First-principles data

CdZnSi2O6 [R3] by SevenNet-l3i5 (machine-learned potential) → softest optical mode frequency at q = 0 (negative if unstable) 97.25 cm-1